DFT results

HfSn3S6Se2, nanosheet; WC (remark: doubtful: it includes the strain energy of another functional's geometry); energy of mixing from Sn2S3Se and Hf2S3Se as such sheets: 45.89 meV/atom